Crystal & System & Functional & Remark & Mean IE of the two faces [eV] & Mean electron affinity of the two faces [eV] & Calculated energy band gap (counting any surface states) [eV] \\
\hline
freestanding (100)-oriented HfO$_{2}$ thin film 6 cation layers thick, cut from the ferroelectric orthorhombic Pca2_1 phase & bulk P ∥ c, 2×1 cell, adsorbate-free & HSE06 on r2SCAN+rVV10 geometries & not checked against measurements; the k-mesh can miss a band edge & 8.39 & 2.97 & 5.42 \\
a free-standing (010) film of 2 cation layers cut from polar orthorhombic (Pca21) ZrO2 & polar axis c, with 2 × (O replaced by 2 F) on each face per 27 Å² cell & HSE06 on r2SCAN+rVV10 geometries & not checked against measurements; the film left that phase as it relaxed, and what it became depends on the search; the k-mesh can miss a band edge & 8.74 & 2.87 & 5.87 \\
a free-standing (001) film of 4 cation layers cut from tetragonal (P42/nmc) Hf0.5Zr0.5O2 & indexed on a 3.6 × 3.6 × 5.2 Å cell, Hf and Zr in alternate planes, with 2 × (O replaced by 2 F) on each face per 26 Å² cell & one-shot HSE06 on r2SCAN+rVV10 orbitals and geometries & not checked against measurements; the film left that phase as it relaxed, and what it became depends on the search; the k-mesh can miss a band edge & 9.35 & 3.21 & 6.14 \\